First-principles data

* reactant complex of the gas-phase protolysis MnCp2 + CH3CH2OH → Mn(CH3CH2O)Cp + CpH, sextet: PBE0-D3(BJ)//ωB97X-D3(BJ) (remark: not checked against measurements; a ground state's spin is unsure) enthalpy relative to the separated reactants at 298 K -31.7 kJ mol⁻¹
* O dangling bond (backed by three Hf) with added H near the interface of amorphous HfO2 on monolayer WS2, at a depth of 1.9 Å in amorphous HfO₂ from interface 1: r²SCAN+rVV10 (remark: one site in one model; a lower structure may be missing; not checked against measurements) binding energy (positive if bound) relative to interstitial H 5.6 Å into the amorphous HfO2 (Fermi level at the VBM of monolayer WS2) 0.07 eV, binding energy (positive if bound) relative to interstitial H 5.6 Å into the amorphous HfO2 (Fermi level at mid-gap of monolayer WS2) 0.07 eV, binding energy (positive if bound) relative to interstitial H 5.6 Å into the amorphous HfO2 (Fermi level at the CBM of monolayer WS2) 0.07 eV
* m-HfO₂, vanadium incorporated on the Hf sublattice, charge -1, spin 1, about C1 symmetry, nucleus: O with 3 Hf at 2.12 to 2.21 Å and 1 V at 2.18 Å, 2.18 Å from the atom with the most spin: DD-PBE0 on HSE06 geometries a_iso(¹⁷O) 2.12 MHz, ¹⁷O anisotropic HFCC A_aniso (A∥ = A_iso + 2A_aniso) 0.98 MHz, electric quadrupole interaction constant eQV_zz/h of O-17 -1.00 MHz, integrated spin magnetization in the atom's Voronoi volume 0.014 electrons
* adsorbed Cl adatom on a free-standing single puckered layer of GeSe: r²SCAN+rVV10 (remark: not checked against measurements) binding energy of the free neutral atom to the sheet (positive if bound) 2.26 eV
* a Si dangling bond (backed by three O) near the interface of SiO2 on Si0.75Ge0.25(001) strained to Si, 3.6 Å into the amorphous SiO2 from interface 2, total charge 0, reaction: Si-H + NH3 → Si-NH2 + H2: HISS (remark: one path at one site in one model; an end point may not be fully relaxed; not checked against measurements) energy of the transition state with respect to a lone neutral passivated site and a free NH₃ molecule 1.73 eV
* Si(100)-(2×1):F with one F per dimer Si atom, one impact of a neutral 50 eV Ar atom, incidence angle 75° to the normal, impact parameters 0.63 Å (F, 1.5 Å above the top) and 1.83 Å (F, 1.5 Å above the top), 0 K, depth zero at the highest host atom, positive inward, negative outward: r²SCAN molecular dynamics (remark: one trajectory, not a mean) projectile's kinetic energy 0.8 fs into the simulation 50.01 eV, projectile's kinetic energy 5 fs into the simulation 50.00 eV, projectile's kinetic energy 9.2 fs into the simulation 50.00 eV, projectile's kinetic energy 13.4 fs into the simulation 50.02 eV, projectile's kinetic energy 17.6 fs into the simulation 50.06 eV, projectile's kinetic energy 21.7 fs into the simulation 50.08 eV
* low-cristobalite SiO₂(101) (single-silanol coverage: 4.9 nm⁻²), band of the symmetric N-C stretch of CH3 bonded to N (2 modes per cell) at the reacting site after the step O-H* + Mo(NMe2)4 → O-Mo(NMe2)3* + HNMe2, cell covering 1.6 square nanometres: rev-vdW-DF2 (remark: not checked against measurements; the product may have lower forms) infrared intensity per cell for polarization perpendicular to the surface 38 km/mol
* am-Ga₂O₃, O atom (bonded to 3 Ga; 2.88 Å from the defect) at interstitial H (charge +1; as a hydroxyl; nearest metals Ga at 2.3 Å, Ga at 2.4 Å, Ga at 2.7 Å, Ga at 2.7 Å and Ga at 3.0 Å): r2SCAN (remark: not checked against measurements; a learned potential made the glass; without the cell's charged background, about 0.2 eV higher per unit of positive charge; with the core hole its sign may differ) initial-state O 1s core-level shift (CLS) from the mean O binding energy in the defect-free film 0.01 eV, initial-state O 1s core-level binding energy shift relative to the same atom in the defect-free structure 0.20 eV
* one W atom adsorbed on two Ru monolayers grown pseudomorphically on Rh(111): RPBE (remark: the same calculation in r2SCAN+rVV10 missed its lab check on metal adatoms; the added element's arrangement is assumed) adsorption energy relative to the free atom (negative = bound) -6.121 eV
* decomposition of adsorbed Ru(C₆H₆)(chd) to adsorbed Ru(C₆H₆) and adsorbed 1,3-cyclohexadiene on Ru(101̄5), chd: 1,3-cyclohexadiene: r²SCAN+rVV10//rev-vdW-DF2 (remark: the same calculation in rev-vdW-DF2 missed its lab check; an adsorbate's ring lies on the surface, and has nearly left its metal; the barrier may be too low, as DFT didn't follow the whole path; DFT didn't follow the whole path) activation energy from the adsorbed reactant 0.41 eV
* (0001) surface of β-Si₃N₄ bearing 6.0 NH₂ and 6.0 NH per square nanometer, band of the N-H stretch of hydrogen-bonded NH2 bonded to Hf and Si (the higher in wavenumber of 2 such; one mode per cell) at the reacting site after the step N-HfCl3* + NH3 → N-HfCl2(NH2)* + HCl (earlier: HfCl4 binds at N-H and loses Cl as HCl), cell covering 1.5 square nanometres: r²SCAN+rVV10 (remark: not checked against measurements; the product may have lower forms) infrared intensity per cell for polarization perpendicular to the surface 33 km/mol
* sandwich of non-crystalline SiO₂ between molybdenum (110) slabs enriched in oxygen by 1.8 atoms per nm², Si atom (bonded to 3 O at 1.64 to 1.70 Å and 1 N at 1.74 Å; bonded to the added N; 3.0 Å into the amorphous SiO2 from the electrode's outer plane) at N on O's site (1.5 Å outside the electrode's outer plane) in a stack: PBEsol ΔSCF on r²SCAN geometries (remark: atoms' shifts narrowly missed their lab check; one small model of the interface; the stack has a lower, rebuilt form; the shift's zero is unsure by a few tenths of an eV; the frozen core made Si's shifts 12% too large in test molecules) Si 2p CLS vs. the mean BE 3–5.5 Å from the metal in defect-free a-SiO₂ -1.04 eV, frozen-orbital (initial-state) contribution to the Si 2p BE shift relative to the mean line of defect-free amorphous SiO₂ at 3–5.5 Å from the metal -0.21 eV, Si 2p ΔBE, final-state part (ref. mean line 3–5.5 Å from the metal in defect-free a-SiO₂) -0.83 eV
* CuAu-I ordered In₀.₅Ga₀.₅As (P4̄m2, no. 115), C–Sn defect pair (C_As–Sn_In), In and Ga in alternate (001) planes (the real alloy is mostly random), charge 0, atom: Sn with 1 C at 2.21 Å and 3 As at 2.65 to 2.67 Å, part of the defect: HSE06 ΔSCF on r²SCAN geometries (remark: such values missed their lab check, which had only other elements; one k-point can split like atoms by about 0.3 eV) Sn 3d core-level shift with respect to Sn_In in the +1 charge state -0.26 eV
* polar orthorhombic (Pca21) HfO2 with Ho on 12.5% of the cation sites and compensating vacancies on 3.12% of the O sites, stress-free, one quasi-random Hf28Ho4O62 cell, single domain, axis 1 the long one and 3 along the polarization as counted from fluorite: HSE06 (remark: not checked against measurements) piezoelectric strain coefficient d33 -0.7 pm/V, piezoelectric strain coefficient d31 0.1 pm/V, piezoelectric strain coefficient d32 -2.3 pm/V, piezoelectric strain coefficient d15 1.9 pm/V, piezoelectric strain coefficient d24 7.3 pm/V, d33,f (clamped film, along c) -1.39 pm/V
* gas-phase dissociation NbF5(NMe3)⁻ → NbF5⁻ + NMe3: ωB97M-V//ωB97X-D3(BJ) (remark: not checked against measurements) ΔE of dissociation at 0 K 0.84 eV
* AlN with dual cation substitution by Mg (16.7%) and Ti (16.7%) in the layered-hexagonal (h-BN-type) phase, layers held planar, wz (0001) in-plane lattice, ε∥ = -3%, 1 SQS, Al₃₂Mg₈Ti₈N₄₈: PBEsol (remark: not checked against measurements) cell length a 3.097 Å, lattice parameter c 4.555 Å